First-principles data

1. cubic In2O3, Cl replacing O, q = +1, defect density 1×10²⁰ cm⁻³, without phonon-carrier scattering: r2SCAN + T-matrix and Boltzmann transport (remark: this method missed its lab check on dopants that give free carriers; the defect's scattering is probably a little low) phonon thermal conductivity at 300 K with defect-induced force-constant changes but no mass difference 12.2 W m-1 K-1
2. In1 N1, P replacing N, direction-averaged value for charge-neutral defects: r2SCAN + T-matrix and Boltzmann transport (remark: this method missed its lab check) lattice contribution to the thermal conductivity at 300 K with 1 × 10¹⁷ defects per cm³ 118 W m-1 K-1, lattice component of the thermal conductivity at 300 K with 1 × 10¹⁸ defects per cm³ 116 W m-1 K-1, κph (T = 300 K, n_def = 1 × 10¹⁹ cm⁻³) 106 W m-1 K-1, lattice contribution to the thermal conductivity at 300 K with 1 × 10²⁰ defects per cm³ 69.7 W m-1 K-1, phononic thermal conductivity at 300 K with 1 × 10²¹ defects per cubic centimetre 29.9 W m-1 K-1
3. Ge, substitutional Bi, q = +1, defect density 1×10²⁰ cm⁻³, without phonon-carrier scattering: r2SCAN + T-matrix and Boltzmann transport (remark: this method missed its lab check on dopants that give free carriers) lattice thermal conductivity at 300 K with defect scattering from the mass difference only 38.2 W m-1 K-1, phonon thermal conductivity at 300 K with defect-induced force-constant changes but no mass difference 52.3 W m-1 K-1
4. beta-Ga2O3 [C2/m], Au replacing Ga, Ga_oct site, charge state +2, n_def = 1 × 10²⁰ cm⁻³, scattering by free carriers not included, isotropic average: PBEsol (partly with r2SCAN force constants) + T-matrix and Boltzmann transport (remark: the same calculation in r2SCAN missed its lab check on dopants that give free carriers) lattice thermal conductivity at 300 K with defect scattering from the mass difference only 14.1 W m-1 K-1
5. wurtzite ZnO [P63mc], Sb on Zn's site, charge +1, no free-carrier scattering, 1e20 defects/cm³, averaged over directions: HSE06 (partly with r2SCAN force constants) + T-matrix and Boltzmann transport (remark: the same calculation in r2SCAN missed its lab check on dopants that give free carriers) lattice thermal conductivity at 300 K with defect scattering from the mass difference only 44.5 W m-1 K-1
6. Ga1 N1, Be replacing Ga, charge state -1, free-carrier scattering neglected, defect concentration 1 × 10²⁰ cm⁻³, directionally averaged: HSE06 (partly with r2SCAN force constants) + T-matrix and Boltzmann transport (remark: the same calculation in r2SCAN missed its lab check on dopants that give free carriers) lattice thermal conductivity at 300 K with defect scattering from the mass difference only 168 W m-1 K-1
7. 4H-SiC [P63mc], Ag on Si's site, 4H polytype, hexagonal (h) Si site, neutral, 3 unpaired electrons, averaged over directions: PBEsol (partly with r2SCAN force constants) + T-matrix and Boltzmann transport (remark: the same calculation in r2SCAN missed its lab check; leaves out scattering by the defect's spin or reorientation; from a small supercell, whose images affect the defect strongly) lattice contribution to the thermal conductivity at 300 K with 1 × 10¹⁷ defects per cm³ 419 W m-1 K-1, lattice component of the thermal conductivity at 300 K with 1 × 10¹⁸ defects per cm³ 388 W m-1 K-1, κph (T = 300 K, n_def = 1 × 10¹⁹ cm⁻³) 301 W m-1 K-1, lattice contribution to the thermal conductivity at 300 K with 1 × 10²⁰ defects per cm³ 150 W m-1 K-1
8. wurtzite BeO [P63mc], C replacing Be, charge state +2, free-carrier scattering neglected, defect concentration 1 × 10²⁰ cm⁻³, directionally averaged: HSE06 (partly with r2SCAN force constants) + T-matrix and Boltzmann transport (remark: the same calculation in r2SCAN missed its lab check on dopants that give free carriers; the defect's scattering is probably a little low) phonon thermal conductivity at 300 K with mean free paths limited to 20 nm by boundary scattering 40.7 W m-1 K-1, phonon thermal conductivity at 300 K with mean free paths limited to 100 nm by boundary scattering 84.5 W m-1 K-1, phonon thermal conductivity at 300 K with mean free paths limited to 1000 nm by boundary scattering 143 W m-1 K-1